At the r²SCAN+rVV10 level, In4PH4I5 (P-4, No. 81) shows a V/N of 28.0 Å³ per atom.
At the r²SCAN, for the best-conducting or the mean polarisation level, Na4Li8Sn3P (Pm-3m) shows an energy ħω_pl of the lowest plasma resonance (highest-conductivity or mean polarisation) of 1.95 eV.
According to r²SCAN, La2O2(O2) (C2/m, No. 12) has a degree of cancellation of the positive thermal expansivity contribution by negative-γ phonon modes at T = 300 K (r2SCAN meta-GGA) of 0.00 %, a r2SCAN full-QHA average linear CTE at 300 K of 10.0 ×10⁻⁶ K⁻¹, a maximum coefficient of linear thermal expansion in any direction at 300 K (r2SCAN) of 16.0 ×10⁻⁶ K⁻¹, a lowest principal thermal expansivity at 300 K from r²SCAN of 2.4 ×10⁻⁶ K⁻¹ and a thermal expansion coefficient along the axis of lowest expansion at 300 K calculated with r2SCAN of 2.4 ×10⁻⁶ K⁻¹.
At the r²SCAN level, PrOs2Si2 (I4/mmm, No. 139) shows a formation energy from the elements of -0.75 eV atom⁻¹.
According to HSE, VO (Pmmn) has a computed smallest valence-to-conduction band separation at the same k-point of 3.59 eV.
According to a model fitted to full electron-phonon transport (PBEsol, on bands fitted to HSE06's), NaB3C (Pnma, No. 62) (carriers: electrons) has an n-type PF_max of 28 μW/(cm K²).
According to r²SCAN, K4NaLiP18 (P1, No. 1) has a density of 1.95 g cm⁻³, a decomposition energy (negative if stable) of 16 meV atom⁻¹ and a cohesive energy Ec of 3.19 eV atom⁻¹.
At the r²SCAN level, Mg3ZnInAsSe4 (R3m, No. 160) shows a shear modulus of 21 GPa and a Young's modulus of elasticity of 56 GPa.
According to r²SCAN+U, Pb4Bi3Fe2Cr3O16 (Cm) has a shear modulus of 28 GPa and a Young's modulus of elasticity of 75 GPa.
At the r²SCAN+rVV10 level, K5InSe4 (Pbca, No. 61) shows a V/N of 34.5 Å³ per atom.
At the r²SCAN level, Ag3In8Ga (I4/mmm, No. 139) shows a spectral width of the hyperbolic region of 0.00 eV, a C*ab of 1, a color coordinate L* of 93, an a* of -1, a colour coordinate b* of 1 and a lowest plasma energy ħω_p over all polarisations of 6.58 eV.
According to r²SCAN+rVV10, FeSeS (P21/c, No. 14) has a total magnetic moment per atom of 0.00 μB per atom.